First-principles data

Sc6IrAs2 [#189] by DFT-LDA (remark: doubtful: it includes the strain energy of another functional's geometry) -> E_form -0.97 eV per atom
PbSn3TeSe3 [#38] by PET-OMAD-S (machine-learned potential) -> E_form -0.41 eV per atom
AuCu3 [#139] by r2SCAN+SOC (remark: doubtful: it includes the strain energy of another functional's geometry) -> E_form -0.05 eV per atom [measured: AuCu3 (L12, Pm-3m): formation enthalpy -26.8 kJ/mol]
TaTe2Br2 [#12] by DFT (PBEsol) -> E_form -0.60 eV per atom
RbHgBiBr6 [#149] by r2SCAN+SOC (remark: doubtful: it includes the strain energy of another functional's geometry) -> E_form -1.08 eV per atom
TiNiAl2 [#63] by r2SCAN meta-GGA -> E_form -0.55 eV per atom
Cu4Bi4Hf2O8Se3S [#38] by r2SCAN meta-GGA -> E_form -1.55 eV per atom
RuNiGeSi [P21] by DFT (PBEsol) -> E_form -0.49 eV per atom
VGaO3 [#194] by r2SCAN meta-GGA -> E_form -2.29 eV per atom
Zn2GaPN4 [#31] by HSE06 hybrid DFT -> E_form -0.50 eV per atom
Ta5W3 [#229] by BLYP -> E_form -0.07 eV per atom
TaCoTe5 [#63], atomically thin sheet, 1 layer by r2SCAN+rVV10 -> E_form -0.15 eV per atom